Computed values

Compound  Symmetry  Case  Theory  Remark  Result
dimerized Ge(100)-(2×1) with one terminal Ge-Br bond per dimer atom  -  etch step (*Ge)2GeBr2 → the surface without it + GeBr2(g) (GeBr2 leaving; once the site has reacted with 1 Br2), 1.28 nm² slab model  r2SCAN+rVV10  includes the strain of a crowded layer  change in perpendicular dipole moment per cell from the starting surface to the end of the step (positive towards the vacuum, any evolved gas removed) -0.02 e Å
alpha-quartz O2Si  -  yttrium incorporated on the silicon sublattice (Y_{Si}), N↑ − N↓ equivalent to 2 μB at q = +1 and 1 μB at q = 0  HSE06 + one-dimensional multiphonon theory  it has rearranged away from the named sites; the same atoms are lower as another defect; the carrier changes its orbital on the way; from an extrapolated curve; other routes probably dominate; such values missed their lab check badly, and real capture can be far faster  direct nonradiative multiphonon hole capture cross section at T = 300 K, initial charge state 0 1.3e-15 cm²; direct nonradiative multiphonon hole capture cross section at T = 150 K, initial charge state 0 1.9e-15 cm²; direct nonradiative multiphonon hole capture cross section at T = 450 K, initial charge state 0 1e-15 cm²; hole trapping coefficient at 300 K via direct multiphonon emission, trap charge state 0 prior to capture 7.3e-09 cm³/s; thermal activation energy of σ_p near 300 K, hole capture by the defect in charge state 0 -0.02 eV
distorted form of the adsorbate-free c-TaN(100) surface  -  F atom (bonded to Mo; 2.1 Å above the adsorbate-free surface's top heavy atom) of intact adsorbed MoF6, adsorbed at an areal density of 0.65/nm²  RPBE ΔSCF on r2SCAN+rVV10 geometries  not checked against measurements; the thin slab distorts; the surface is metastable, as it has a lower form; the slab is probably too thin, so it may be 0.4 eV off; at best metastable, as a reacted form is lower  F 1s core-electron binding energy shift (ΔCEBE) relative to F bound to Mo in an isolated MoF6 molecule once the adsorbate-free substrate's work function is added -6.28 eV
(100) surface of Si0.5Ge0.5 whose dimers each carry OH on silicon and H on germanium, on alternate sides of the row  -  etch step (*Ge)2(*GeH)Si(OH) + HBr(g) → (*Ge)2(*GeH)SiBr + H2O(g) (HBr replacing OH), Si site, starting coordination 1 O (1.66 Å) + 3 Ge (2.39, 2.39, 2.46 Å), rupture of the 1.66 Å bond, lateral cell area 1.22 nm²  r2SCAN+rVV10  one random arrangement of the alloy; so low a frequency is only rough  lower bound for the imaginary wavenumber at the transition state 69 cm⁻¹
the gas-phase dissociative electron attachment e⁻ + WO(OH)2 → W(OH)2 + O⁻  -  -  r2SCAN-D4//ωB97X-D3(BJ)  not checked against measurements; a ground state's spin is unsure  thermochemical reaction threshold ΔE(0 K) 6.52 eV
zinc blende AlN with Ga on 16.7% of the cation sites  -  stress-free, one quasi-random Al40Ga8N48 cell  DFT (PBEsol)  not checked against measurements  energy relative to the wurtzite-type (B4) structure 35.1 meV per formula unit
transfer of the cyclic ligand from Ta(cyclo[CCHCHCHCH])* to the Al-terminated Al3Ta(110) surface, leaving a bare Ta adatom  -  -  rev-vdW-DF2  this method missed its lab check; only an estimate, as no saddle converged  E_a from the adsorbed reactant 2.57 eV
amorphous InZnO_x (In/Zn = 1/1)  -  In atom (bonded to 6 O; 3.29 Å from the defect) at an O vacancy holding one H (charge +1; as H on metal; the missing O was bonded to 1 In and 3 Zn; nearest metals Zn at 1.7 Å, In at 2.2 Å, Zn at 2.4 Å, Zn at 2.5 Å and In at 3.3 Å)  HSE06 on r2SCAN geometries  such values missed their lab check, which had only other elements; a learned potential made the glass  ¹¹⁵In quadrupolar coupling constant C_Q 220 MHz
Ta  Im-3m, no. 229  shear displacement of 1/2[1-11] across the (110) slip plane, 3% compressive strain normal to the plane, including the work done against the constant normal stress  LDA on r2SCAN geometries  not checked against measurements  unstable stacking fault energy γ_usf with relaxation only normal to the slip plane 895 mJ/m²
β-Si3N4(0001) with 6.0 × 10^14 cm⁻² NH2 and 6.0 × 10^14 cm⁻² NH  -  etch step (*N)2(*NH)SiF + HCOOH(g) → (*N)2SiF(OCHO)···*NH2 (HCOOH adding across the Si-N back bond (to *NH)), A = 1.50 nm² per surface cell  rev-vdW-DF2//r2SCAN+rVV10  r2SCAN+rVV10 missed its lab check on barriers; a lower path may exist  energy barrier from the adsorbed state 1.08 eV; ΔE_TS (relative to the separated reactants) 0.47 eV; barrier for the reverse step, starting from an intermediate 0.19 eV
hydroxylated monoclinic HfO2(-111), with 2.3 terminal OH and 2.3 bridging OH per nm²  -  band of the symmetric Hf-O stretch of OH bonded to two Hf (mixed with the symmetric Hf-O stretch of O bonded to two Hf; skeletal bend at Hf bonded to two Cl and three O; one mode per cell) at the reacting site before the step (O)2HfCl2* + H2O → (O)2HfCl(OH)* + HCl (earlier: HfCl4 binds at O-H and loses Cl as HCl, then the grafted group loses Cl as HCl to another O-H), 1.3 nm² cell  DFT (PBEsol)  -  avg. bond length (stretching bonds) 2.114 Å
gas-phase reaction Co(EtCp)2 → Co(cyclo[C(CH2)CHCHCHCH])(EtCp) + CH3  -  -  r2SCAN-D4//PBE0-D3(BJ)  not checked against measurements; a ground state's spin is unsure  reaction enthalpy at 298 K 218.5 kJ/mol
gas-phase dissociation AsMe2(NCO) → AsMe2 + NCO  -  -  ωB97M-V//ωB97X-D3(BJ)  not checked against measurements  bond dissociation energy at 0 K 3.48 eV
atomic I adsorbed on hydroxylated α-Al2O3(0001), with 15.3 bridging OH per nm²  -  coverage 0.73 per nm²  r2SCAN+rVV10  -  net charge of the adsorbed species by Bader partitioning -0.17 e; VL shift upon adsorption 0.52 eV; absolute value of the Hirshfeld magnetic moment on the adsorbate 0.71 Bohr magnetons
InGaZnO4 (amorphous, quench rate = 270 K/ps)  -  O atom (bonded to 4 In; 3.72 Å from the defect) at interstitial H (charge +1; as a hydroxyl; nearest metals Zn at 2.4 Å, Zn at 2.5 Å, Ga at 2.6 Å, In at 2.8 Å and Zn at 2.8 Å)  r2SCAN meta-GGA  such values missed their lab check; a learned potential made the glass; includes a lasting rearrangement of the glass  ¹⁷O quadrupole coupling C_Q (eQV_zz/h) 2.14 MHz; asymmetry parameter of the nuclear quadrupole interaction 0.42
dissociative (e,2e) reaction of gas-phase RhH(PF3)2 leading to neutral Rh(PF3)2 and the H⁺ ion  -  -  PBE0-D3(BJ)//ωB97X-D3(BJ)  not checked against measurements  thermochemical reaction threshold ΔE(0 K) 16.31 eV